Simulation summary

Within HSE, N on O's site next to Zr on Hf's site in monoclinic HfO2 [P21/c] (charge +2, spin 1/2, on the O site with 3 Hf at a mean 2.08 Å, about C1 symmetry, nucleus: O with 1 N at 1.38 Å, 2 Hf at 2.26 to 2.28 Å and 1 Zr at 2.28 Å, 1.38 Å from the atom with the most spin) is found to have a N_p↑ − N_p↓ in the atom's PAW sphere of 0.086 electrons.